{"compound": "TaPtSi", "space_group": "Pnma", "system": "biaxial ε∥ = +0.75%, (001) plane", "method": "DFT-r2SCAN", "atomic volume [Å³/atom]": 15.2}